First-principles data

KCuS [Cmcm]
functional: r2SCAN+rVV10
density: 3.09 g/cm³
ΔE vs. competing phases: 36 meV/atom
cohesive energy of the solid: 3.53 eV/atom

LaMgIr2Si [P4/nmm]
functional: DFT-PBE
density: 9.86 g/cm³
cohesive energy of the solid: 5.58 eV/atom
density of states at the Fermi energy: 0.54 per eV per atom

TiO(OH)2·H2O [Cm]
functional: r2SCAN+rVV10
density: 2.20 g/cm³
ΔE vs. competing phases: 62 meV/atom
cohesive energy of the solid: 4.63 eV/atom

Tb2PdAl3 [R-3m]
functional: DFT-PBE
density: 7.05 g/cm³
density of states at the Fermi energy: 0.57 per eV per atom

InSbO4 [Cmmm]
functional: DFT-r2SCAN
density: 6.76 g/cm³
ΔE vs. competing phases: 24 meV/atom
cohesive energy of the solid: 4.42 eV/atom
measured: InSbO4 (monoclinic): density 6.89 g/cm³

TiCl3 [Cmcm]
functional: DFT-PBE
density: 2.07 g/cm³
ΔE vs. competing phases: 84 meV/atom
cohesive energy of the solid: 3.98 eV/atom
density of states at the Fermi energy: 0.78 per eV per atom
measured: TiCl3 (hexagonal): density 2.64 g/cm³ (298 K); TiCl3 (phase not stated): cohesive energy 3.93 eV per atom (heats of formation)

BaPdH3 [Pm-3m]
functional: DFT-r2SCAN
density: 6.54 g/cm³
cohesive energy of the solid: 3.17 eV/atom
density of states at the Fermi energy: 0.15 per eV per atom

hexagonal Ni2In
functional: DFT-PBE
density: 9.09 g/cm³
ΔE vs. competing phases: 109 meV/atom
cohesive energy of the solid: 3.96 eV/atom
density of states at the Fermi energy: 0.55 per eV per atom

BaGaGeBi [I4/mmm]
functional: DFT-PBE
density: 6.78 g/cm³
ΔE vs. competing phases: 42 meV/atom
cohesive energy of the solid: 3.16 eV/atom
density of states at the Fermi energy: 0.32 per eV per atom

Sr2Cu2ThSe5 [C2/m]
functional: r2SCAN+rVV10
density: 6.26 g/cm³
ΔE vs. competing phases: 7 meV/atom
cohesive energy of the solid: 4.82 eV/atom

CsVO2 [Pnma]
functional: r2SCAN+U
density: 4.62 g/cm³

ordered Mg0.5Zn0.5Mn [F-43m]
functional: DFT-r2SCAN
density: 5.39 g/cm³
ΔE vs. competing phases: 40 meV/atom
cohesive energy of the solid: 2.45 eV/atom
density of states at the Fermi energy: 0.47 per eV per atom

Na3Tl2OsO6 [C2/m]
functional: DFT-r2SCAN
density: 7.48 g/cm³
ΔE vs. competing phases: 27 meV/atom
cohesive energy of the solid: 4.02 eV/atom
density of states at the Fermi energy: 0.26 per eV per atom

koutekite (Cu5As2)
functional: DFT-r2SCAN
density: 8.26 g/cm³
ΔE vs. competing phases: 50 meV/atom
cohesive energy of the solid: 3.55 eV/atom
density of states at the Fermi energy: 0.30 per eV per atom
measured: Cu5As2 (koutekite, hexagonal, P63/mmc): density 8.38 g/cm³ (calculated from unit cell, X-ray)

Rb2PtP2 [Cmcm]
functional: DFT-PBE
density: 4.74 g/cm³
ΔE vs. competing phases: -105 meV/atom
cohesive energy of the solid: 3.35 eV/atom

Si [P42/ncm]
functional: LAK
density: 2.22 g/cm³
ΔE vs. competing phases: 62 meV/atom
measured: Si (Fd-3m): density 2.33 g/cm³ (bulk)